{"compound": "3C-SiC", "system": "oxygen interstitial defect, defect conc. 1E20/cm³, charge 0", "method": "r2SCAN + T-matrix and Boltzmann transport", "remark": "this method missed its lab check; rough, as an atom is too loosely held to be harmonic", "reduction in lattice thermal conductivity at 300 K [%]": 49, "additional thermal resistivity at 300 K [m K/kW]": 1.9}